Calculated properties

With PBEsol, we obtain for Cr-site In in Fr2CrSe2 (Ibam) (1 out of 6) a lattice constant a of 7.496 Å, a lattice constant b of 14.62 Å, a lattice constant c of 6.755 Å, a mean distance from the doped site to its 4 nearest neighbours of 2.601 Å and a change in volume per atom of 1.794 %.
With PBEsol, we obtain for neutral antisite Al on the Fe sublattice (site 2 of 2) in UFe8Al4 (C2/m) (26 atoms per supercell, pure elements as reference) (remark: doubtful) a formation energy of -1.20 eV.
With HSE06, we obtain for a neutral Sb interstitial in Ga3AlAs2Sb2 (Pm) (32-atom cell, from the pure elements) (remark: doubtful: it includes the strain energy of another functional's geometry) a formation energy of 3.20 eV.
Calculations on the (110) surface of FeIr2Ni8 (C2/m) (thickness t = 10.3 Å) with vdW-DF (remark: doubtful: it includes the strain energy of another functional's geometry) yield a surface energy of 2.44 J/m2.
With r2SCAN, we obtain for the (10-10) surface of KBaSb (P63/mmc) (thickness t = 10.3 Å) a mean distance to the nearest neighbour of 3.360 Å, a distance between the film's outermost nuclei of 8.794 Å and a shortest distance between two atoms of 3.304 Å.
Calculations on Ru-site Mo (next to 4 Al and 4 Ti) in Ti2Ru3IrAl2 (P4/mmm) (1 out of 12) with HSE06 yield a density of states within about 0.4 eV of the Fermi level of 0.349 states/eV per atom.
Calculations on the (10-10) surface of MgScPd4Ga2 (R-3m) (5.1 Å film) with r2SCAN yield a mean distance to the nearest neighbour of 2.575 Å, a distance between the film's outermost nuclei of 3.722 Å and a shortest distance between two atoms of 2.535 Å.
With LDA, we obtain for Zr3InN2 (P63/mmc) a density of states within about 0.4 eV of the Fermi level of 0.501 states/eV per atom.
Calculations on a neutral H interstitial defect in ScSeS (C2/m) (36 atoms per supercell, pure elements as reference) with HSE06 (remark: doubtful: it includes the strain energy of another functional's geometry) yield a formation energy of 1.40 eV.
Calculations on Ru2TaVO8 (Imm2) with PBEsol yield a transverse speed of sound in a polycrystal of 3.772 km/s and an elastic Debye temperature of 576.3 K.
With PBEsol, we obtain for the (11-20) surface of ordered Cd0.4Zn0.6S0.4Te0.6 (R3m) (thickness t = 6.3 Å) an ionization potential of 5.45 eV.
Calculations on the (110) surface of Mn2Fe2PdNi3 (P4/mmm) (thickness t = 3.7 Å) with PBEsol yield a work function of 4.64 eV.
Calculations on a (110)-oriented slab of SrZrPt2 (thickness ≈ 10 Å, indices referred to the ordered cell, Ca substituted for the outermost Sr) with r2SCAN yield a calculated band gap of 0.00 eV.
With r2SCAN, we obtain for antiperovskite Sm3AlC a density of states within about 0.4 eV of the Fermi level of 1.967 states/eV per atom, a spin polarisation near the Fermi level of 50.66 % and a largest spin moment on one atom of 5.312 μB.
With WC, we obtain for a neutral N vacancy in Zr6CN (P-31c) (32-atom cell) a density of states within about 0.4 eV of the Fermi level of 0.949 states/eV per atom.
With r2SCAN, we obtain for ordered Al0.5Ga1.5SiO5 (Cm) a volume of 9.8 Å³/atom.
Calculations on Ba-site Sr in BaB6 (Pm-3m) (1 out of 8) with PBEsol0 (remark: doubtful: the cell isn't fully relaxed) yield a calculated widest gap near the Fermi level of 0.902 eV and a calculated gap between filled and empty levels of 0.902 eV.
With rMS-RPBEl, we obtain for a neutral Mo vacancy (next to 3 S and 3 Se) in Mo2SSe2Te (P3m1) (24-atom cell) a calculated gap between filled and empty levels of 0.000 eV.
With PBEsol, we obtain for Ti-site Si in Ti3Sn (Pm-3m) (1 out of 24) a substitution energy of -0.52 eV.
Calculations on the (100) surface of CaNi4Sb2 (P42/mnm) (thickness t = 11.3 Å) with optB88-vdW yield a calculated band gap of 0.00 eV.
Calculations on the (101) surface of BaZnSe2 (P42/m) (thickness t = 4.3 Å) with HSE06 yield a surface energy of 0.32 J/m2.
Calculations on neutral antisite Re on the W sublattice in W2MoReS8 (Imm2) (24-atom supercell) with rVV10 (remark: doubtful: the cell may not be fully relaxed) yield a density of states within about 0.4 eV of the Fermi level of 0.432 states/eV per atom.
With mTASK, we obtain for a sheet of Sn2Se3 (R-3m) (1 layer) a calculated band gap of 0.00 eV.
With PBEsol+DMFT, we obtain for NiC4N6 (P42/mnm) a largest lasting moment of a d shell in the paramagnet of 1.777 μB and a largest instantaneous moment of a d shell of 1.851 μB.
Calculations on a (0001)-oriented slab of Rh2In3 (roughly 11 Å in thickness, outermost In sites occupied by Ga) with r2SCAN yield a work function of 4.77 eV.
With r2SCAN+SOC, we obtain for Sc-site Hf (next to 7 Ga) in Sc4PdGa3 (Pmm2) (1 out of 16) a density of states within about 0.4 eV of the Fermi level of 0.698 states/eV per atom.
With HSE12, we obtain for the (101) surface of SrGaAlSe4 (P4/nbm) (thickness t = 12.0 Å) an ionization potential of 6.57 eV.
With HSE06, we obtain for the (110) surface of ScMnRh2 (Fm-3m) (thickness t = 4.4 Å) (remark: doubtful: it includes the strain energy of another functional's geometry) a surface energy of 1.86 J/m2.
With PBEsol, we obtain for ordered Rb0.5Cs0.5Au2As (F222) a volume of 33.2 Å³/atom.
Calculations on a neutral Pd-site vacancy in CaPdIn4 (P21/m) (24-atom supercell) with PBEsol yield a density of states within about 0.4 eV of the Fermi level of 0.396 states/eV per atom.
Calculations on Sc substituting for Zr (site 1 of 3) in HfZr3S7Se (P3m1) (1 in 9) with HSE06+D3(BJ) (remark: doubtful) yield a calculated widest gap near the Fermi level of 1.055 eV.
Calculations on neutral antisite W on the Ti sublattice in Ti2WIn (P4/mmm) (32 atoms per supercell, pure elements as reference) with r2SCAN yield a formation energy of 0.94 eV.